Calculations on a neutral As-on-Sb antisite defect in Al3As2Sb (#119) (30-atom cell, chemical potentials of the pure elements) with PBEsol yield a formation energy E_f of -0.7 eV. With PBEsol, we obtain for ordered GaAs0.8Sb0.2 (#8) a length of lattice vector a of 7.050 Å, a lattice parameter b of 4.070 Å and a lattice parameter c of 16.79 Å. With PBEsol, we obtain for a neutral V vacancy in Nb2VTiN4 (P-3m1) (32-atom cell) a mean density of states in a window of roughly ±0.4 eV centred on E_F of 0.519 states/eV per atom, a DOS spin polarization near E_F of 7.32 %, a total spin moment per cell of 2.308 Bohr magnetons and a highest spin magnetic moment among all atomic sites of 0.489 Bohr magnetons. With PBEsol, we obtain for ordered HgS0.5Te0.5 (#160) a cell volume per atom of 30 Å3/atom.